DFT results

cubic KSr₃Nb₄O₁₂(310) surface (space group Im3̄m) / DFT (r2SCAN) / surface energy per unit area 1.45 J/m^2